DFT-PBEsol predicts that Cd$_{3}$MnO$_{4}$ (space group #221) (ε_[001] = -1.5%, uniaxial) has a magnetization M of 0.00 μB per atom. LDA+U predicts that H$_{2}$MnO$_{2}$ (space group #12) has a magnetization M of 0.00 μB per atom.